Q: What does vdW-DF3-opt2 give for W$_{3}$Se$_{3}$S$_{2}$Te in Cm, monoclinic (remark: doubtful: it includes the strain energy of another functional's geometry)?
A: The mixing energy relative to W$_{3}$S$_{5}$Te and W$_{3}$Se$_{5}$Te in the Cm structure is 5.659 meV atom⁻¹.